Computed values

crystal; symmetry; functional; r2SCAN gap with the coupling [eV]
Rb2KBi2Cl9; P321; r2SCAN + spin-orbit coupling; 2.48
Rb2BeGeCl6; R3m; r2SCAN + spin-orbit coupling; 3.91